Relaxed structures from a DFT study of Al substituting for Co at the coincidence interface of B20 CoSi(001) with Ti-terminated TiN(111)

They can include metastable forms and reference structures, such as a clean host or a free molecule. Learned potentials proposed many of the starting structures, and made any amorphous part.

A periodic cell (AlCo71N45Si72Ti60), relaxed in r2SCAN with the first 54 atoms held:
249
Lattice="8.7644 0 0 -4.3822 13.1466 0 -0.7296 0.1152 23.0593" pbc="T T T"
N 1.45 0.997 18.618
N 7.294 0.954 18.637
N 2.917 3.534 18.581
N 0.014 3.611 18.566
N 5.823 3.569 18.634
N -1.472 6.168 18.585
N 1.44 6.208 18.599
N 4.365 6.162 18.616
N 4.38 0.949 18.683
N -2.945 8.817 18.679
N -0.006 8.824 18.674
N 2.901 8.774 18.662
N -1.475 11.44 18.699
N -4.361 11.509 18.673
N 1.457 11.472 18.734
Ti 2.895 5.268 19.647
Ti -1.435 2.768 19.661
Ti -1.472 7.897 19.737
Ti 2.973 10.552 19.706
Ti 0.004 0.122 19.779
Ti 2.877 0.099 19.753
Ti 4.371 2.693 19.843
Ti 1.453 2.789 19.82
Ti 5.835 5.296 19.815
Ti -0.015 5.352 19.8
Ti 4.337 7.865 19.83
Ti -2.953 10.542 19.849
Ti 1.444 7.903 19.906
Ti -0.01 10.596 19.942
Ti 1.472 13.241 19.915
Co -0.924 4.048 21.729
Co 3.558 4.154 21.725
Si 2.731 1.835 21.796
Si -1.687 6.347 21.818
Si 2.69 6.474 21.803
Si 6.923 1.785 21.872
Co -0.784 8.612 21.863
Co 3.519 8.699 21.856
Co -0.718 12.825 21.891
Co 3.406 12.785 21.879
Si -1.666 10.73 22
Si 2.469 10.727 22.034
Si 1.313 4.169 22.196
Si -3.056 12.839 22.184
Si 5.69 4.057 22.405
Si -3.041 8.518 22.393
Co 0.435 1.923 22.494
Co 0.453 6.366 22.608
Co 4.849 6.366 22.59
Si 1.326 8.508 22.609
Co 4.795 1.92 22.721
Co -3.926 10.729 22.677
Si 1.307 12.811 22.71
Co 0.402 10.696 22.89
Co 3.303 0.836 0.85
Co -1.038 5.253 0.843
Co 3.326 5.259 0.801
Co 7.754 0.878 0.94
Si -0.137 3.102 0.873
Si 4.181 3.124 0.883
Si -0.164 7.494 0.945
Si 4.242 7.513 0.93
Co -1.067 9.611 0.971
Co 3.345 9.647 1.012
Si -0.202 11.882 1.047
Si 4.246 11.865 1.017
Si 1.201 0.912 1.688
Si 1.205 5.284 1.667
Si 5.578 5.293 1.663
Si 5.563 0.921 1.772
Co 2.07 3.046 1.751
Co 6.471 3.058 1.772
Co -2.308 7.436 1.801
Co 2.086 7.431 1.807
Si -3.185 9.679 1.766
Si 1.196 9.662 1.859
Co -2.317 11.821 1.864
Co 2.082 11.825 1.898
Co -0.124 3.978 3.03
Co 4.248 3.981 3.022
Si 3.364 1.74 3.105
Si 7.77 1.751 3.123
Si -0.997 6.107 3.094
Si 3.39 6.11 3.089
Co -0.138 8.339 3.11
Co 4.26 8.352 3.101
Co -0.143 12.754 3.132
Co 4.263 12.758 3.123
Si -1.011 10.495 3.187
Si 3.394 10.506 3.201
Si 2.006 3.927 3.889
Si 6.392 3.933 3.893
Co 1.144 1.786 3.986
Co 5.509 1.786 3.982
Co 1.138 6.163 3.963
Co 5.52 6.163 3.958
Si -2.365 8.303 3.955
Si 2.02 8.3 3.963
Co -3.237 10.543 4.041
Si -2.385 12.69 3.981
Si 2.001 12.691 3.99
Co 1.131 10.546 4.05
Co -1.051 5.248 5.233
Co 3.32 5.242 5.225
Co 3.309 0.867 5.275
Co 7.704 0.874 5.259
Si -0.193 3.107 5.28
Si 4.18 3.102 5.268
Si -0.18 7.484 5.327
Si 4.213 7.49 5.316
Co -1.064 9.63 5.322
Co 3.33 9.627 5.315
Si -0.202 11.86 5.366
Si 4.197 11.864 5.355
Si 5.556 0.9 6.126
Co 6.428 3.049 6.121
Si 1.178 5.294 6.093
Si 5.58 5.285 6.077
Si 1.167 0.91 6.151
Co 2.034 3.032 6.155
Co -2.322 7.437 6.181
Co 2.054 7.452 6.172
Si -3.195 9.681 6.189
Si 1.188 9.68 6.184
Co 2.062 11.803 6.218
Co -2.343 11.809 6.254
Co -0.142 3.968 7.404
Co 4.263 3.964 7.375
Si 3.384 6.126 7.422
Si 3.351 1.729 7.481
Si 7.73 1.736 7.49
Si -1.002 6.108 7.511
Co -0.126 8.356 7.478
Co 4.273 8.359 7.479
Co -0.134 12.737 7.474
Co 4.221 12.773 7.455
Si -1.01 10.503 7.612
Si 3.389 10.515 7.627
Si 1.957 3.899 8.249
Co 5.545 1.746 8.338
Si 6.429 3.902 8.273
Co 5.532 6.136 8.282
Co 1.121 6.184 8.306
Si -2.337 8.274 8.35
Si 2.019 8.302 8.333
Si 2.012 12.692 8.337
Co 1.152 10.539 8.433
Si -2.482 12.667 8.399
Co 0.978 1.805 8.534
Co -3.271 10.533 8.503
Co 3.325 5.211 9.452
Co 3.275 0.836 9.551
Si 4.221 3.112 9.608
Co -1.035 5.199 9.672
Co -0.99 9.545 9.743
Si 4.247 7.382 9.752
Co 3.379 9.5 9.759
Si -0.122 7.403 9.939
Si -0.144 11.847 9.887
Al 7.696 0.905 10.044
Si -0.103 3.247 10.336
Si 5.388 5.163 10.332
Si 1.277 5.242 10.358
Si 5.237 0.979 10.527
Co 6.334 3.049 10.467
Co 2.205 3.107 10.46
Co -2.323 7.204 10.497
Co 2.13 7.321 10.494
Si 1.236 9.583 10.532
Si 4.296 11.46 10.455
Si 1.367 0.953 10.642
Si -3.098 9.383 10.563
Co -2.253 11.784 10.619
Co 2.053 11.986 10.56
Ti 2.922 5.329 12.424
Ti 2.949 0.088 12.542
Ti 4.394 2.707 12.466
Ti -0.026 5.38 12.515
Ti 4.367 8.021 12.46
Ti -1.501 8.063 12.533
Ti -0.004 10.64 12.537
Ti -4.365 13.126 12.531
Ti 1.42 2.689 12.63
Ti 7.335 2.665 12.615
Ti 1.456 8.037 12.622
Ti 2.895 10.577 12.585
Ti 5.906 5.379 12.657
Ti -2.941 10.655 12.709
Ti 1.511 13.196 12.706
N 4.391 4.464 13.642
N 2.936 1.832 13.69
N 5.842 1.832 13.741
N -1.436 4.428 13.701
N 1.457 4.494 13.67
N -0.019 7.115 13.682
N 2.92 7.103 13.682
N 5.829 7.156 13.702
N -1.469 9.761 13.744
N 0.005 12.363 13.732
N 0.002 1.789 13.768
N 4.363 9.722 13.757
N 1.446 9.761 13.788
N 2.939 12.315 13.794
N -2.904 12.387 13.786
Ti 1.469 0.95 14.943
Ti -0.01 3.615 14.941
Ti 2.94 3.601 14.868
Ti 5.837 3.571 14.898
Ti -1.465 6.218 14.908
Ti 1.465 6.212 14.871
Ti 4.362 6.211 14.875
Ti -2.932 8.842 14.949
Ti 2.918 8.839 14.947
Ti -0.02 8.854 14.941
Ti 7.319 0.947 14.976
Ti 4.379 0.965 14.959
Ti -1.435 11.48 14.963
Ti 1.441 11.459 14.972
Ti 4.366 11.484 14.998
N 2.919 5.341 16.13
N 5.83 5.345 16.148
N 1.472 2.715 16.16
N 4.377 2.709 16.156
N 7.294 2.709 16.166
N -0.004 5.355 16.151
N -1.474 7.966 16.183
N 1.446 7.971 16.186
N 4.371 7.962 16.175
N -2.92 10.589 16.223
N -0.007 10.588 16.23
N 2.913 10.58 16.217
N -4.379 13.221 16.208
N -1.451 13.217 16.206
N 1.448 13.213 16.219
Ti 0.011 1.828 17.407
Ti 2.919 1.833 17.424
Ti 5.826 1.818 17.426
Ti 1.445 4.449 17.36
Ti 4.394 4.445 17.401
Ti -1.48 4.471 17.405
Ti -0.002 7.083 17.415
Ti 2.908 7.091 17.417
Ti 5.818 7.08 17.427
Ti -2.93 12.327 17.433
Ti -1.465 9.725 17.486
Ti 1.438 9.719 17.487
Ti 4.376 9.708 17.471
Ti 0.007 12.331 17.509
Ti 2.908 12.356 17.475

A periodic cell (AlCo71N45Si72Ti60), relaxed in r2SCAN with the first 54 atoms held:
249
Lattice="8.7644 0 0 -4.3822 13.1466 0 -0.7296 0.1152 23.0593" pbc="T T T"
N 1.45 0.997 18.618
N 7.294 0.954 18.637
N 2.917 3.534 18.581
N 0.014 3.611 18.566
N 5.823 3.569 18.634
N -1.472 6.168 18.585
N 1.44 6.208 18.599
N 4.365 6.162 18.616
N 4.38 0.949 18.683
N -2.945 8.817 18.679
N -0.006 8.824 18.674
N 2.901 8.774 18.662
N -1.475 11.44 18.699
N -4.361 11.509 18.673
N 1.457 11.472 18.734
Ti 2.895 5.268 19.647
Ti -1.435 2.768 19.661
Ti -1.472 7.897 19.737
Ti 2.973 10.552 19.706
Ti 0.004 0.122 19.779
Ti 2.877 0.099 19.753
Ti 4.371 2.693 19.843
Ti 1.453 2.789 19.82
Ti 5.835 5.296 19.815
Ti -0.015 5.352 19.8
Ti 4.337 7.865 19.83
Ti -2.953 10.542 19.849
Ti 1.444 7.903 19.906
Ti -0.01 10.596 19.942
Ti 1.472 13.241 19.915
Co -0.924 4.048 21.729
Co 3.558 4.154 21.725
Si 2.731 1.835 21.796
Si -1.687 6.347 21.818
Si 2.69 6.474 21.803
Si 6.923 1.785 21.872
Co -0.784 8.612 21.863
Co 3.519 8.699 21.856
Co -0.718 12.825 21.891
Co 3.406 12.785 21.879
Si -1.666 10.73 22
Si 2.469 10.727 22.034
Si 1.313 4.169 22.196
Si -3.056 12.839 22.184
Si 5.69 4.057 22.405
Si -3.041 8.518 22.393
Co 0.435 1.923 22.494
Co 0.453 6.366 22.608
Co 4.849 6.366 22.59
Si 1.326 8.508 22.609
Co 4.795 1.92 22.721
Co -3.926 10.729 22.677
Si 1.307 12.811 22.71
Co 0.402 10.696 22.89
Co -1.038 5.26 0.843
Co 3.327 5.266 0.802
Co 3.305 0.845 0.853
Co 7.755 0.885 0.943
Si -0.136 3.109 0.874
Si 4.183 3.131 0.884
Si -0.163 7.505 0.943
Si 4.242 7.524 0.928
Co -1.067 9.622 0.973
Co 3.344 9.658 1.013
Si -0.199 11.893 1.049
Si 4.248 11.876 1.02
Si 1.203 0.927 1.692
Si 1.206 5.297 1.667
Si 5.579 5.305 1.663
Si 5.567 0.935 1.777
Co 2.071 3.058 1.756
Co 6.472 3.068 1.774
Co 2.084 7.448 1.806
Co -2.31 7.454 1.797
Si -3.185 9.699 1.768
Si 1.198 9.682 1.862
Co -2.315 11.84 1.867
Co 2.083 11.844 1.902
Co -0.123 3.996 3.029
Co 4.249 3.998 3.022
Si 3.367 1.76 3.113
Si 7.772 1.767 3.134
Si -0.997 6.128 3.083
Si 3.389 6.13 3.083
Co -0.139 8.362 3.105
Co 4.256 8.375 3.097
Co -0.136 12.778 3.136
Co 4.267 12.78 3.129
Si -1.006 10.524 3.187
Si 3.398 10.534 3.203
Si 2.005 3.948 3.893
Si 6.39 3.95 3.893
Co 5.516 6.19 3.948
Si -2.366 8.338 3.945
Co 1.147 1.808 3.991
Co 5.515 1.809 3.991
Co 1.137 6.191 3.96
Si 2.02 8.332 3.959
Co -3.237 10.582 4.042
Si -2.376 12.723 3.986
Si 2.012 12.724 4.002
Co 1.136 10.582 4.053
Co -1.057 5.276 5.213
Co 3.315 5.276 5.218
Co 3.319 0.902 5.292
Co 7.72 0.901 5.29
Si -0.186 3.132 5.285
Si 4.182 3.129 5.272
Si -0.182 7.525 5.314
Si 4.203 7.526 5.303
Co -1.055 9.67 5.317
Co 3.325 9.667 5.317
Si -0.185 11.904 5.379
Si 4.209 11.909 5.381
Si 5.575 0.938 6.148
Co 6.45 3.066 6.137
Si 1.175 5.331 6.093
Si 5.566 5.321 6.062
Si 1.173 0.948 6.168
Co 2.036 3.077 6.161
Co -2.339 7.492 6.153
Co 2.039 7.485 6.176
Si -3.184 9.731 6.181
Si 1.188 9.731 6.189
Co 2.068 11.862 6.245
Co -2.323 11.859 6.254
Co -0.172 4.039 7.395
Co 4.237 4.014 7.367
Si -1.031 6.157 7.419
Si 3.373 6.175 7.405
Si 3.363 1.774 7.517
Co -0.131 8.402 7.475
Co 4.269 8.41 7.454
Co -0.106 12.786 7.505
Co 4.264 12.797 7.523
Si 7.767 1.784 7.606
Si -0.995 10.555 7.607
Si 3.398 10.564 7.599
Si 6.374 3.974 8.211
Co 5.553 1.817 8.348
Si 1.922 3.957 8.26
Co 5.532 6.176 8.274
Si -2.335 8.326 8.34
Si 2.022 8.351 8.32
Co 1.03 6.219 8.37
Co 1.152 10.599 8.432
Si -2.383 12.722 8.397
Si 2.047 12.745 8.406
Co 1.098 1.853 8.457
Co -3.244 10.589 8.47
Co 3.277 5.274 9.422
Co 3.359 0.894 9.636
Si 4.233 3.16 9.638
Si 4.251 7.497 9.675
Co 3.377 9.614 9.707
Co -1.011 9.647 9.75
Co 7.752 0.843 9.86
Al -1.096 5.286 9.877
Si -0.075 7.619 9.929
Si -0.139 11.915 9.956
Si 4.242 11.786 10.14
Si -0.084 2.914 10.401
Co 6.387 3.281 10.422
Si 1.326 5.276 10.447
Si 5.193 5.297 10.424
Si 5.504 1.063 10.498
Co 2.199 3.142 10.461
Co -2.294 7.263 10.455
Co 2.155 7.395 10.455
Si -3.168 9.5 10.539
Si 1.263 9.653 10.539
Si 1.326 0.915 10.572
Co -2.28 11.798 10.625
Co 2.01 11.907 10.626
Ti 2.953 5.319 12.449
Ti 4.388 8 12.428
Ti 2.91 0.073 12.54
Ti 4.401 2.676 12.45
Ti -0.006 5.306 12.549
Ti -1.485 8.043 12.532
Ti -0.007 10.627 12.542
Ti -4.394 13.146 12.532
Ti 7.302 2.621 12.606
Ti 1.427 2.656 12.63
Ti 1.454 8.019 12.61
Ti 2.918 10.573 12.56
Ti 5.906 5.345 12.677
Ti -2.937 10.65 12.711
Ti 1.489 13.155 12.696
N 2.931 1.814 13.691
N 5.828 1.807 13.747
N -1.434 4.392 13.718
N 4.395 4.438 13.657
N 1.468 4.459 13.69
N -0.016 7.08 13.669
N 2.925 7.089 13.67
N 5.838 7.135 13.695
N -1.47 9.75 13.736
N 4.368 9.705 13.75
N -0.011 12.348 13.734
N -0.011 1.772 13.762
N 1.459 9.752 13.769
N 2.933 12.304 13.79
N -2.921 12.384 13.778
Ti 1.46 0.937 14.948
Ti 4.371 0.952 14.947
Ti -0.014 3.586 14.944
Ti 2.943 3.583 14.868
Ti 5.831 3.552 14.905
Ti -1.464 6.211 14.916
Ti 1.468 6.2 14.873
Ti 4.364 6.207 14.882
Ti -2.93 8.83 14.937
Ti -0.016 8.837 14.932
Ti 2.923 8.824 14.93
Ti 7.308 0.929 14.969
Ti 1.443 11.442 14.966
Ti -1.44 11.467 14.964
Ti 4.366 11.475 14.992
N 2.921 5.332 16.132
N 1.472 2.704 16.164
N 4.376 2.695 16.16
N 7.293 2.695 16.168
N -0.002 5.343 16.151
N 5.831 5.334 16.151
N -1.471 7.96 16.181
N 1.449 7.963 16.18
N 4.373 7.954 16.172
N -2.923 10.581 16.219
N -0.008 10.578 16.225
N 2.912 10.569 16.211
N -4.385 13.212 16.208
N -1.455 13.206 16.205
N 1.444 13.203 16.219
Ti 0.009 1.82 17.411
Ti 2.918 1.828 17.425
Ti 5.826 1.812 17.427
Ti 1.445 4.444 17.361
Ti 4.393 4.442 17.403
Ti -1.479 4.469 17.408
Ti -0.001 7.08 17.416
Ti 2.907 7.089 17.417
Ti 5.819 7.076 17.424
Ti -2.931 12.322 17.435
Ti -1.465 9.721 17.482
Ti 1.438 9.715 17.482
Ti 4.375 9.703 17.466
Ti 0.006 12.327 17.508
Ti 2.908 12.352 17.473

A periodic cell (AlCo71N45Si72Ti60), relaxed in r2SCAN with the first 54 atoms held:
249
Lattice="8.7644 0 0 -4.3822 13.1466 0 -0.7296 0.1152 23.0593" pbc="T T T"
N 1.45 0.997 18.618
N 7.294 0.954 18.637
N 2.917 3.534 18.581
N 0.014 3.611 18.566
N 5.823 3.569 18.634
N -1.472 6.168 18.585
N 1.44 6.208 18.599
N 4.365 6.162 18.616
N 4.38 0.949 18.683
N -2.945 8.817 18.679
N -0.006 8.824 18.674
N 2.901 8.774 18.662
N -1.475 11.44 18.699
N -4.361 11.509 18.673
N 1.457 11.472 18.734
Ti 2.895 5.268 19.647
Ti -1.435 2.768 19.661
Ti -1.472 7.897 19.737
Ti 2.973 10.552 19.706
Ti 0.004 0.122 19.779
Ti 2.877 0.099 19.753
Ti 4.371 2.693 19.843
Ti 1.453 2.789 19.82
Ti 5.835 5.296 19.815
Ti -0.015 5.352 19.8
Ti 4.337 7.865 19.83
Ti -2.953 10.542 19.849
Ti 1.444 7.903 19.906
Ti -0.01 10.596 19.942
Ti 1.472 13.241 19.915
Co -0.924 4.048 21.729
Co 3.558 4.154 21.725
Si 2.731 1.835 21.796
Si -1.687 6.347 21.818
Si 2.69 6.474 21.803
Si 6.923 1.785 21.872
Co -0.784 8.612 21.863
Co 3.519 8.699 21.856
Co -0.718 12.825 21.891
Co 3.406 12.785 21.879
Si -1.666 10.73 22
Si 2.469 10.727 22.034
Si 1.313 4.169 22.196
Si -3.056 12.839 22.184
Si 5.69 4.057 22.405
Si -3.041 8.518 22.393
Co 0.435 1.923 22.494
Co 0.453 6.366 22.608
Co 4.849 6.366 22.59
Si 1.326 8.508 22.609
Co 4.795 1.92 22.721
Co -3.926 10.729 22.677
Si 1.307 12.811 22.71
Co 0.402 10.696 22.89
Co -1.038 5.259 0.843
Co 3.327 5.266 0.803
Co 3.304 0.847 0.853
Co 7.754 0.887 0.943
Si -0.136 3.11 0.876
Si 4.184 3.131 0.885
Si -0.164 7.502 0.942
Si 4.242 7.522 0.927
Co -1.068 9.622 0.971
Co 3.344 9.657 1.012
Si -0.199 11.896 1.045
Si 4.247 11.878 1.018
Si 1.202 0.931 1.692
Si 1.206 5.296 1.668
Si 5.579 5.303 1.664
Si 5.567 0.939 1.777
Co 2.072 3.06 1.758
Co 6.472 3.07 1.777
Co -2.31 7.449 1.796
Co 2.084 7.446 1.805
Si -3.186 9.697 1.765
Si 1.197 9.681 1.859
Co -2.317 11.845 1.861
Co 2.081 11.847 1.899
Co -0.122 3.995 3.034
Co 4.252 3.998 3.027
Si 3.368 1.765 3.115
Si 7.772 1.771 3.138
Si -0.998 6.122 3.092
Si 3.388 6.126 3.086
Co -0.138 8.36 3.1
Co 4.253 8.373 3.095
Co -0.138 12.783 3.132
Co 4.262 12.785 3.126
Si -1.007 10.527 3.173
Si 3.394 10.536 3.194
Si 2.009 3.95 3.897
Si 6.397 3.953 3.902
Si -2.37 8.33 3.936
Co 1.144 1.813 3.995
Co 5.518 1.813 3.995
Co 1.139 6.184 3.958
Co 5.517 6.183 3.952
Si 2.015 8.327 3.957
Co -3.243 10.586 4.029
Co 1.135 10.588 4.045
Si -2.38 12.732 3.977
Si 2.01 12.73 3.999
Co -1.05 5.273 5.237
Co 3.317 5.277 5.228
Co 3.324 0.904 5.289
Co 7.716 0.902 5.297
Si -0.183 3.136 5.301
Si 4.194 3.135 5.28
Si -0.185 7.512 5.304
Si 4.199 7.519 5.297
Co -1.065 9.669 5.284
Co 3.318 9.673 5.305
Si -0.189 11.912 5.367
Si 4.2 11.915 5.372
Si 1.171 5.334 6.1
Si 5.582 5.32 6.076
Co -2.319 7.468 6.146
Si 5.573 0.947 6.156
Si 1.175 0.952 6.169
Co 2.052 3.079 6.155
Co 6.454 3.077 6.157
Co 2.03 7.489 6.173
Si -3.196 9.723 6.151
Si 1.183 9.73 6.176
Co -2.344 11.875 6.226
Co 2.051 11.857 6.256
Co -0.13 4.02 7.423
Co 4.267 4.014 7.384
Si 3.366 6.173 7.418
Co -0.16 8.429 7.425
Co 4.24 8.413 7.427
Si 3.375 1.778 7.514
Si -1.006 6.169 7.539
Si -1.027 10.547 7.508
Co -0.109 12.784 7.509
Co 4.258 12.789 7.535
Si 7.775 1.787 7.592
Si 3.388 10.565 7.556
Si 1.985 3.958 8.244
Si 6.425 3.988 8.267
Co 1.091 6.235 8.344
Co 5.521 6.2 8.257
Si -2.377 8.339 8.261
Si 1.946 8.344 8.342
Co 5.56 1.828 8.353
Co 1.118 1.855 8.436
Si -2.378 12.715 8.394
Si 2.04 12.735 8.411
Co -3.215 10.563 8.454
Co 1.022 10.568 8.524
Co 3.317 5.277 9.455
Co 3.333 0.913 9.639
Co 3.352 9.639 9.603
Si 4.239 3.18 9.663
Co -1.006 5.204 9.699
Si 4.226 7.48 9.666
Co 7.743 0.905 9.832
Al -1.007 9.648 9.96
Si 4.255 11.863 10.021
Si -0.089 12.073 10.014
Si -0.134 3.11 10.188
Si 5.388 5.309 10.33
Si 1.287 5.186 10.381
Si -0.094 7.166 10.394
Co -2.327 7.433 10.387
Si 5.506 1.088 10.508
Co 2.207 3.122 10.465
Co 6.327 3.217 10.477
Co 2.167 7.365 10.457
Si 1.272 0.978 10.564
Si -3.392 9.528 10.562
Si 1.415 9.629 10.614
Co -2.239 11.737 10.596
Co 2.051 11.903 10.616
Ti 2.921 5.323 12.425
Ti 2.912 0.07 12.524
Ti 4.392 2.67 12.457
Ti 4.37 7.994 12.457
Ti 0.013 10.626 12.548
Ti -4.393 13.131 12.52
Ti 7.31 2.639 12.576
Ti 1.419 2.672 12.609
Ti -0.011 5.37 12.555
Ti -1.467 8.022 12.575
Ti 1.421 8.006 12.632
Ti 2.947 10.574 12.591
Ti 5.907 5.346 12.656
Ti -2.913 10.633 12.723
Ti 1.488 13.152 12.697
N 4.389 4.442 13.625
N -0.01 1.769 13.738
N 2.923 1.819 13.676
N 5.837 1.813 13.731
N -1.434 4.396 13.695
N 1.459 4.47 13.678
N 2.914 7.088 13.677
N 5.832 7.129 13.7
N -0.014 12.357 13.737
N -0.019 7.088 13.76
N -1.459 9.737 13.761
N 1.467 9.745 13.785
N 4.38 9.697 13.774
N 2.936 12.302 13.792
N -2.919 12.377 13.765
Ti 1.46 0.94 14.931
Ti 4.367 0.955 14.944
Ti -0.018 3.585 14.931
Ti 2.94 3.583 14.859
Ti 5.832 3.552 14.893
Ti -1.472 6.194 14.922
Ti 1.472 6.192 14.883
Ti 4.363 6.199 14.872
Ti 2.925 8.827 14.945
Ti 7.312 0.929 14.956
Ti -2.931 8.824 14.954
Ti -0.013 8.838 14.954
Ti 1.442 11.444 14.964
Ti -1.437 11.471 14.966
Ti 4.37 11.473 14.995
N 2.921 5.328 16.133
N 1.47 2.705 16.157
N 4.375 2.696 16.154
N 7.292 2.695 16.16
N -0.003 5.337 16.154
N 5.827 5.329 16.151
N 4.374 7.949 16.178
N -1.472 7.957 16.193
N 1.452 7.962 16.193
N -2.92 10.582 16.224
N -0.007 10.582 16.231
N 2.914 10.573 16.217
N -4.384 13.215 16.204
N -1.455 13.208 16.202
N 1.445 13.208 16.216
Ti 0.009 1.821 17.405
Ti 2.917 1.828 17.419
Ti 5.827 1.814 17.424
Ti 1.445 4.439 17.36
Ti 4.392 4.44 17.399
Ti -1.48 4.465 17.407
Ti -0.001 7.08 17.422
Ti 2.909 7.089 17.423
Ti 5.818 7.075 17.431
Ti -2.931 12.325 17.433
Ti -1.465 9.724 17.49
Ti 1.44 9.718 17.49
Ti 4.376 9.706 17.47
Ti 0.007 12.329 17.507
Ti 2.908 12.354 17.474
